{"formula": "trigonal Zr₃S₄Te₂", "sg": "P3m1, #156", "case": "biaxially strained by -3% in the (0001) plane, cell otherwise fixed", "xc": "r²SCAN+D3(BJ)", "mean distance to the closest neighbouring atom [angstrom]": 2.614, "shortest center-to-vertex distance in the Te coordination polyhedron [angstrom]": 2.884, "maximum first-shell bond length around tellurium [angstrom]": 2.887}
{"formula": "rhombohedral Sc₂ZnGeO₆", "sg": "R3, #146", "case": "strained +1.8% in shear between [11-20] and [1-100]", "xc": "r²SCAN", "mean distance to the closest neighbouring atom [angstrom]": 1.947, "shortest center-to-vertex distance in the Sc coordination polyhedron [angstrom]": 2.051, "maximum first-shell bond length around scandium [angstrom]": 2.173}
{"formula": "orthorhombic dipotassium ditelluride", "sg": "Pbam, #55", "case": "biaxially strained by -2.4% in the (001) plane, cell otherwise fixed", "xc": "r²SCAN", "mean distance to the closest neighbouring atom [angstrom]": 3.123, "shortest center-to-vertex distance in the Te coordination polyhedron [angstrom]": 2.853, "maximum first-shell bond length around tellurium [angstrom]": 2.853}
{"formula": "orthorhombic Ga₃SbNAs₃", "sg": "Pmm2, #25", "case": "in the Ga₃AlNAs₃ lattice", "xc": "r²SCAN", "mean distance to the closest neighbouring atom [angstrom]": 2.270, "⟨d⟩ from the Sb site to its 4 NNs [angstrom]": 2.655}